When outward diffusion of O at the Si-terminated tetragonal WSi2(112) surface (the most weakly bound atom of an adsorbed layer of 4.8 O atoms/nm² (4 per cell), with the others left on the surface, from its most stable site 2.15 to 4.3 Å deep to that up to 2.15 Å deep) is calculated with RPBE on rescaled rev-vdW-DF2 geometries (remark: not checked against measurements; a lower route may have been missed), the overall classical barrier height (ZPE excluded) is 0.71 eV.